{"formula": "TiSi2", "sg": "Fddd", "case": "randomly placed Ir atoms on Ti sites, 11.9 per 100 lattice sites, or 36% of the Ti sites", "xc": "r2SCAN on PBEsol geometries", "remark": "a cell changed shape, which a film might not allow", "density of states at the Fermi level [states/(eV atom)]": 0.31}
{"formula": "Al-N bond breaking by HCl(aq) in AlN modeled as an Al(NH₂)₂(NH₃)-NHAl(NH₂)₂(NH₃) cluster", "case": "3 further explicit waters, etchant at 1 mol/L, its parts already together, direct path with no adduct", "xc": "LC-ωPBE-D3(BJ)/SMD//B3LYP-D4", "remark": "this method missed its lab check; includes the metal's uptake of water; the metal may hold too few waters; forms with a further bridge, which can be much lower, were left out", "Gibbs energy of the reactant complex relative to the separated reactants (25 °C) [kJ/mol]": -324.2, "Gibbs energy of the transition state relative to the separated reactants (Al-Cl forms and Al-N breaks, 25 °C) [kJ/mol]": -218.7, "Gibbs energy of the product complex relative to the separated reactants (25 °C) [kJ/mol]": -277.9}
{"formula": "reaction Ta((CH3)3CN)(N(CH3)2)3(NH)* → Ta((CH3)3CN)(N(CH3)2)2(NH)* + N(CH3)2* on N-terminated ε-TaN(10-11)", "xc": "harmonic transition-state theory on rev-vdW-DF2", "remark": "this method missed its lab check on barriers", "log10 of the forward rate constant in s⁻¹ (200 °C)": 4.9, "log10 of the forward rate constant in s⁻¹ (300 °C)": 6.3, "log10 of the forward rate constant in s⁻¹ (400 °C)": 7.2, "log10 of the backward rate constant in s⁻¹ (300 °C, per site at unit coverages)": -7.8}
{"formula": "zinc-blende cadmium(II) telluride", "case": "zirconium replacing cadmium (Zr(Cd)), charge +2, atom: Te with 1 Zr at 2.78 Å and 3 Cd at 2.98 Å, 2.8 Å from the defect", "xc": "r²SCAN", "Bader charge of Te (ground state) [e]": -0.77, "change in the Bader charge of Te (from the perfect crystal) [e]": -0.17}
{"formula": "silicon dangling bond with two Si neighbors and one O neighbor, near the interface between Si(001) and HfO₂", "case": "0.6 Å into the Si from interface 2, the lower (001) face of Si against HfO2, total charge 0, reaction: Si-H + H2O → Si-OH + H2", "xc": "r2SCAN + transition-state theory with a kT/h prefactor", "remark": "one path at one site in one model; not checked against measurements", "log10 of the zero-point-corrected forward rate per second (at 125 °C)": -6.7, "log10 of the zero-point-corrected forward rate per second (at 400 °C)": 1.5, "log10 of the zero-point-corrected reverse rate per second (at 125 °C)": -19.4, "log10 of the zero-point-corrected reverse rate per second (at 400 °C)": -6.0}
{"formula": "the gas-phase ligand exchange Al(C2H5)2F + Zn(C2H5)2 → Al(C2H5)3 + Zn(C2H5)F", "xc": "r2SCAN-D4//ωB97X-D3(BJ)", "remark": "not checked against measurements", "reaction enthalpy at 298 K [kJ/mol]": 86.0}
{"formula": "wurtzite zinc monoxide", "case": "sodium-silver pair (Na(Zn)–Ag(Zn)), in its lowest form at each charge", "xc": "r²SCAN", "remark": "the pair may not be bound; not checked against measurements", "transition level above valence band (-1/-2) [eV]": 1.15, "pressure coefficient of the transition level's height above the valence band (-1/-2) [meV/GPa]": 5, "pressure coefficient of the transition level's depth below the conduction band (-1/-2) [meV/GPa]": 6}
{"formula": "single Ga atom on free-standing 1H-MoS₂ monolayer with a double O_S substitution at one S column", "xc": "rev-vdW-DF2 on r2SCAN+rVV10 geometries", "remark": "the same calculation in r2SCAN+rVV10 missed its lab check", "binding energy (at its deepest site, against the free atom, positive if bound) [eV]": 1.72, "energy relative to the free atom (at the transition state for passing through) [eV]": 3.31, "energy relative to an adatom on the pristine sheet (at its deepest site) [eV]": -0.41, "energy relative to an adatom on the pristine sheet (at the transition state for passing through) [eV]": 4.62}
{"formula": "bare 4H-SiC(112̄0)", "case": "surface Si atom (bonded to 3 C, and to Cl of the adsorbate; 0.2 Å below the adsorbate-free surface's top heavy atom; one of 2 alike) beside reacted BCl3 (split into BCl2 (on C and Si) and Cl (on Si)), coverage 0.93 per nm²", "xc": "r2SCAN ΔSCF on r2SCAN+rVV10 geometries", "remark": "its lab check passed, but had no case like this; other products may be lower", "core-level Si 2p3/2 binding energy (from the vacuum level of the adsorbate-free surface, calibrated to one measured line) [eV]": 105.83, "core-level Si 2p3/2 binding-energy shift (relative to the substrate's own line) [eV]": 0.30, "initial-state part of the Si 2p3/2 shift (relative to the substrate's own line) [eV]": 0.19, "final-state (screening) part of the Si 2p3/2 shift (relative to the substrate's own line) [eV]": 0.11}
{"formula": "the reaction CoH(PF3)4* → Co(PF3)4* + H* on Co/Si-terminated CoSi(100) precovered with 14.1 Si per nm²", "case": "1.56 nm² cell", "xc": "rev-vdW-DF2", "remark": "this method missed its lab check on clean surfaces' barriers; the surface itself rearranges; the clean surface's value is doubtful", "energy of the transition state less that on the clean surface, both relative to the gas [eV]": 0.01}
{"formula": "Si0.5Ge0.5(100), with OH on each dimer's Si and H on its Ge, on alternate sides of the row", "case": "etch step (*GeH)(*Si)2Si(OH) + HF(g) + HF(g) → (*GeH)(*Si)2SiF + HF(g) + H2O(g) (HF replacing OH, with a second HF as the proton's relay), at the Si that starts bonded to O at 1.66, Si at 2.35, Si at 2.36 and Ge at 2.47 Å, whose 1.66 Å bond breaks, 1.22 nm² cell", "xc": "rev-vdW-DF2//r2SCAN+rVV10", "remark": "r2SCAN+rVV10 missed its lab check on barriers; one random arrangement of the alloy", "activation barrier (from the adsorbed state) [eV]": 0.86, "transition-state energy (relative to the separated reactants) [eV]": -0.53, "reverse barrier (from the adsorbed products) [eV]": 0.62, "overall barrier (largest rise from any state to a later one, desorption included) [eV]": 1.01}
{"formula": "Cu2O", "sg": "Pn-3m", "case": "Zn on Cu's site next to Zn on Cu's site, in its lowest form at each charge", "xc": "HSEsol", "remark": "the supercell may bias an open shell's anisotropy; not checked against measurements", "lowest principal value of the elastic dipole (positive if it expands the crystal) (charge +1, Fermi level at the valence band top) [eV]": 3.5, "middle principal value of the elastic dipole (positive if it expands the crystal) (charge +1, Fermi level at the valence band top) [eV]": 4.3, "highest principal value of the elastic dipole (positive if it expands the crystal) (charge +1, Fermi level at the valence band top) [eV]": 5.2}
{"formula": "ordered Mg₀.₅Zn₀.₅Se", "sg": "P4̄m2", "case": "niobium replacing zinc (Nb(Zn)), an ordered alloy, in the growth that favours it most, with chemical potentials relative to the elements of -0.41 eV for Nb and -0.16 eV for Zn", "xc": "r2SCAN+rVV10 with HSE06 band edges", "remark": "not checked against measurements", "formation energy with Fermi level at valence band top (charge +2) [eV]": -0.53, "formation energy with Fermi level at valence band top (charge +1) [eV]": 0.28, "formation energy with Fermi level at valence band top (charge 0) [eV]": 2.75, "formation energy with Fermi level at valence band top (charge -1) [eV]": 5.95, "formation energy with Fermi level in mid gap [eV]": 1.75}
{"formula": "neutral complex [Co(SO₄)(OH)(H₂O)₄] in water", "case": "octahedral, singlet, ligand bound by 1 sulfuryl O; ligand, in any protonation state: sulfate", "xc": "ωB97M-V/SMD//B3LYP-D4 with 12 explicit outer waters", "total intrinsic atomic orbital charge on the outer waters [e]": 0.15}
{"formula": "polar o-phase (Pca21) Hf₀.₅Zr₀.₅O₂ (111) layer between two grounded Rh (111) contacts", "case": "6 cation planes thick, ordered alloy, fcc Rh strained to fit the film, abrupt single-domain model, polarization counted from cubic fluorite, with 1/2 F added for each outermost cation at its top interface, polarized toward the top interface, at the interface that the polarization points toward", "xc": "r2SCAN+rVV10", "remark": "not checked against measurements; the film became distorted at an interface; the film reconstructed here", "areal density of contacts from the film's Hf to the electrode's Rh [per nm²]": 11.0, "shortest length of contacts from the film's Hf to the electrode's Rh [Å]": 3.11, "mean length of contacts from the film's Hf to the electrode's Rh [Å]": 3.45, "areal density of contacts from the film's Zr to the electrode's Rh [per nm²]": 11.0, "shortest length of contacts from the film's Zr to the electrode's Rh [Å]": 3.13, "mean length of contacts from the film's Zr to the electrode's Rh [Å]": 3.48}
{"formula": "reaction [Hg(C₆H₅N₃)(H₂O)₅]²⁺ ⇌ [Hg(C₆H₅N₃)(OH)(H₂O)₂]⁺ + 2 H₂O + H⁺ in aqueous solution", "case": "ligand, in any protonation state: benzotriazole", "xc": "PBE0-D3(BJ)/SMD//B3LYP-D4 with no outer waters and a literature proton hydration energy", "remark": "the same calculation in ωB97M-V/SMD missed its lab check; the method's mean absolute error on like measurements is 4.1 log units", "pKa at 25 °C": -3.6}